Relaxed structures from a DFT study of Ru substituting for Si at the (101) twin boundary in C54 TiSi2

They can include metastable forms and reference structures, such as a clean host or a free molecule. Learned potentials proposed many of the starting structures, and made any amorphous part.

A bicrystal and its third vector (RuSi111Ti56), relaxed in r2SCAN:
168
Lattice="8.228 4.885 0 -8.228 4.885 0 0 0 28.9943" pbc="T T T"
Si 2.458 2.665 0
Ti -3.069 2.871 0
Si -0.411 2.873 0
Si -6.574 5.106 0
Si 1.653 5.111 0
Si -3.703 5.314 0
Ti -1.045 5.314 0
Si 4.528 5.316 0
Ti 7.184 5.313 0
Si 2.458 7.552 0
Ti -3.069 7.756 0
Si -0.409 7.758 0
Ti 1.037 1.698 1.982
Ti -5.152 4.14 1.983
Si 0.289 4.138 2.041
Ti 3.076 4.141 1.98
Si -4.402 6.58 2.041
Ti 1.038 6.583 1.985
Si 3.826 6.58 2.041
Si 0.289 9.023 2.042
Si -1.757 1.707 2.07
Si -2.357 4.149 2.07
Si 5.871 4.151 2.07
Si -1.758 6.592 2.07
Si -0.308 0.543 4.137
Si -3.807 2.983 4.136
Ti -1.031 2.982 4.135
Si 1.758 2.954 4.101
Si 4.422 2.983 4.134
Si -5.873 5.397 4.101
Ti -3.084 5.423 4.133
Si -0.307 5.427 4.137
Si 2.357 5.396 4.101
Ti 5.145 5.424 4.135
Si 1.757 7.839 4.103
Ti -1.03 7.868 4.135
Si -2.366 1.82 6.215
Si 0.309 1.807 6.205
Si -4.426 4.244 6.201
Ti 1.029 4.247 6.184
Si 3.805 4.246 6.203
Si -1.75 4.263 6.213
Si 6.479 4.265 6.211
Ti -5.142 6.687 6.181
Si -2.361 6.706 6.206
Si 0.31 6.691 6.206
Ti 3.084 6.685 6.182
Ti 1.029 9.132 6.183
Ti -1.03 0.652 8.302
Ti -3.084 3.085 8.308
Si -0.312 3.091 8.284
Si 2.361 3.08 8.266
Ti 5.143 3.087 8.29
Si -6.476 5.52 8.269
Si -3.796 5.522 8.262
Ti -1.029 5.532 8.297
Si 1.744 5.519 8.27
Si 4.419 5.529 8.279
Si -0.311 7.976 8.275
Si 2.366 7.955 8.27
Ti 1.03 1.924 10.346
Ti -5.139 4.343 10.342
Si -4.418 6.774 10.324
Ti 1.031 6.799 10.348
Si 0.317 9.24 10.341
Si -1.763 1.937 10.404
Ti 3.08 4.342 10.367
Si -2.37 4.388 10.391
Si 0.3 4.361 10.358
Si 5.861 4.369 10.375
Si -1.754 6.825 10.375
Si 3.818 6.78 10.366
Si 4.364 3.142 12.336
Si -0.266 0.785 12.42
Si 1.759 3.199 12.433
Si -5.852 5.63 12.393
Si 2.338 5.633 12.435
Ti -1.026 8.118 12.448
Si 1.778 8.077 12.416
Si -3.8 3.193 12.456
Ti -1.049 3.224 12.535
Ti -3.077 5.641 12.507
Ti 5.168 5.602 12.53
Si -0.32 5.681 12.458
Si 0.375 2.045 14.497
Ti 2.98 1.995 14.497
Si -2.487 2.259 14.497
Ti -7.126 4.488 14.497
Si -4.463 4.49 14.497
Ti 1.026 4.492 14.497
Si 3.596 4.525 14.498
Si -1.672 4.816 14.497
Si 6.824 4.867 14.497
Ti 3.063 6.939 14.497
Si 0.3 6.963 14.497
Ru -2.799 7.939 14.496
Si -3.799 3.192 16.537
Ti -1.048 3.224 16.459
Ti -3.076 5.64 16.487
Ti 5.169 5.601 16.465
Si -0.32 5.681 16.537
Ti -1.026 8.118 16.546
Si -0.266 0.785 16.574
Si 1.758 3.199 16.561
Si -5.851 5.63 16.601
Si 2.34 5.632 16.56
Si 1.777 8.077 16.578
Si 4.365 3.141 16.658
Si -1.761 1.936 18.589
Ti 1.031 1.925 18.648
Ti 3.081 4.343 18.627
Si -2.37 4.387 18.602
Si 0.301 4.361 18.636
Si 5.861 4.368 18.618
Si -1.753 6.824 18.619
Ti 1.032 6.799 18.646
Si 3.819 6.78 18.628
Ti -5.138 4.343 18.652
Si -4.418 6.774 18.669
Si 0.317 9.241 18.653
Ti -1.03 0.651 20.692
Ti -3.084 3.085 20.687
Si -0.311 3.09 20.71
Si 2.362 3.08 20.728
Ti 5.143 3.087 20.704
Si -6.476 5.52 20.725
Si -3.795 5.522 20.732
Ti -1.028 5.532 20.697
Si 1.744 5.519 20.724
Si 4.42 5.529 20.715
Si -0.311 7.975 20.719
Si 2.367 7.955 20.724
Si -2.366 1.82 22.779
Si 0.309 1.807 22.79
Si -4.425 4.245 22.793
Ti 1.03 4.247 22.81
Si 3.805 4.246 22.791
Si -1.749 4.262 22.781
Si 6.48 4.265 22.783
Ti -5.142 6.687 22.813
Si -2.361 6.705 22.789
Si 0.311 6.692 22.789
Ti 3.084 6.685 22.812
Ti 1.029 9.132 22.812
Si -0.308 0.542 24.857
Si -3.807 2.982 24.858
Ti -1.031 2.981 24.859
Si 1.758 2.954 24.894
Si 4.422 2.983 24.86
Si -5.872 5.397 24.894
Ti -3.083 5.422 24.861
Si -0.307 5.426 24.857
Si 2.357 5.396 24.894
Ti 5.146 5.424 24.859
Si 1.757 7.839 24.892
Ti -1.03 7.867 24.86
Si -1.756 1.707 26.924
Si -2.358 4.149 26.924
Si 5.87 4.15 26.924
Si -1.757 6.592 26.924
Ti 1.037 1.698 27.013
Ti -5.152 4.14 27.011
Si 0.289 4.138 26.954
Ti 3.076 4.141 27.015
Si -4.402 6.581 26.954
Ti 1.038 6.583 27.01
Si 3.826 6.581 26.953
Si 0.29 9.023 26.952

A bicrystal and its third vector (RuSi55Ti28), relaxed in r2SCAN:
84
Lattice="8.228 0 0 0 4.885 0 0.0001 0 29.0094" pbc="T T T"
Si 1.656 0.209 0.001
Si 4.525 0.417 0.001
Ti 7.182 0.415 0.001
Si 2.456 2.651 0.001
Ti 5.159 2.859 0.001
Si 7.817 2.86 0.001
Ti 1.036 1.686 1.981
Si 3.825 1.683 2.039
Si 0.287 4.125 2.04
Ti 3.076 4.128 1.98
Si 6.469 1.695 2.068
Si 5.873 4.137 2.069
Si 2.353 0.502 4.097
Ti 5.145 0.527 4.131
Si 7.922 0.529 4.133
Si 1.759 2.944 4.099
Si 4.419 2.97 4.131
Ti 7.196 2.969 4.131
Si 0.309 1.796 6.197
Ti 3.085 1.79 6.18
Si 5.865 1.808 6.204
Ti 1.028 4.237 6.182
Si 3.801 4.234 6.194
Si 6.478 4.253 6.204
Si 1.75 0.634 8.263
Si 4.425 0.626 8.254
Ti 7.198 0.636 8.291
Si 2.363 3.075 8.264
Ti 5.143 3.071 8.29
Si 7.918 3.078 8.269
Ti 1.032 1.917 10.347
Si 3.813 1.879 10.33
Si 0.316 4.351 10.325
Si 6.462 1.927 10.372
Ti 3.092 4.334 10.367
Si 5.855 4.366 10.372
Si 2.352 0.753 12.418
Si 7.949 0.787 12.401
Si 4.367 3.12 12.37
Si 1.777 3.207 12.428
Ti 5.147 0.699 12.516
Ti 7.174 3.227 12.466
Si 6.768 0.268 14.506
Ti 3.016 2.029 14.506
Si 0.319 2.109 14.506
Ru 5.576 3.081 14.506
Ti 1.062 4.516 14.506
Si 3.664 4.536 14.506
Ti 5.147 0.699 16.497
Ti 7.175 3.227 16.546
Si 2.352 0.753 16.595
Si 7.949 0.787 16.612
Si 4.367 3.12 16.642
Si 1.777 3.207 16.584
Si 6.463 1.927 18.64
Ti 3.092 4.334 18.645
Si 5.855 4.366 18.641
Ti 1.032 1.917 18.665
Si 3.813 1.879 18.683
Si 0.316 4.351 18.687
Si 1.75 0.634 20.75
Ti 7.198 0.636 20.722
Si 2.363 3.075 20.748
Ti 5.143 3.071 20.722
Si 7.918 3.078 20.744
Si 4.425 0.626 20.758
Si 0.309 1.796 22.815
Ti 3.085 1.79 22.833
Si 5.865 1.808 22.809
Ti 1.028 4.237 22.83
Si 3.802 4.234 22.818
Si 6.478 4.253 22.809
Si 2.353 0.502 24.915
Ti 5.145 0.527 24.881
Si 7.922 0.529 24.879
Si 1.759 2.944 24.913
Si 4.419 2.97 24.881
Ti 7.196 2.969 24.881
Si 6.469 1.695 26.944
Si 5.873 4.137 26.943
Ti 1.036 1.686 27.031
Si 3.825 1.683 26.973
Si 0.287 4.125 26.972
Ti 3.076 4.128 27.032
